Calculated properties

Calculations on hafnium ditelluride (P-3m1, No. 164) with PBE+D3(BJ) yield a N(E) within ~0.2 eV of EF of 0.297 states/eV per atom and an average electron speed at the Fermi level of 5.168 10⁵ m/s. With AM05, we obtain for the (11-20) facet of palladium(II) selenide (P63/mmc, No. 194) (7.6-Å-thick slab) a N(E) within ~0.2 eV of EF of 0.707 states/eV per atom. Calculations on a sheet of 3R-NbSe2 (R3m) (2 layers) with rev-vdW-DF2 yield a N(E) within ~0.2 eV of EF of 0.881 states/eV per atom. With PBE, we obtain for the (10-11) facet of cobalt aluminide (R-3m, No. 166) (7.0-Å-thick slab) a N(E) within ~0.2 eV of EF of 0.712 states/eV per atom and a largest atomic spin magnetic moment of 1.379 μB. With PBEsol, we obtain for the (110) facet of fluorite-type cobalt disilicide (9.4-Å-thick slab) a N(E) within ~0.2 eV of EF of 0.532 states/eV per atom. With rSCAN, we obtain for C49-titanium disilicide a N(E) within ~0.2 eV of EF of 0.247 states/eV per atom. With r²SCAN, we obtain for a freestanding sheet of ScCuAsCl (R3m, No. 160) (2 monolayers) a N(E) within ~0.2 eV of EF of 0.876 states/eV per atom. With PBEsol, we obtain for the (100) facet of AlCuAg2 (I-4m2, No. 119) (3.8-Å-thick slab) a N(E) within ~0.2 eV of EF of 0.427 states/eV per atom.